Computed values

* the reaction Co(CH2CHCH2)(CO)3(g) + 2 SiH3N(CH3)2(g) → CoSi2(s) + 5/2 C2H2(g) + 2 HCN(g) + 3 CO(g) + 8 H2(g): ωB97M-V with measured sublimation enthalpies and rev-vdW-DF2's formation energy of the solid (remark: this method missed its lab check) reaction enthalpy at 298 K 8.02 eV